- Cu2HgIn2S5 in Cm: MACE-MPA-0 (machine-learned potential) Hill shear modulus 20.35 GPa, polycrystalline Young's modulus (Hill) 54.61 GPa, νH 0.342, longitudinal sound velocity vl (polycrystalline) 4.040 km/s, S-wave velocity of the polycrystalline material 1.980 km/s, ΘD (elastic) 232.9 K
- Hf₂ZrO in Cc, no. 9, (001) biaxial strain, ε = +0.5%: DFT (r2SCAN) volume 18 Å³ per atom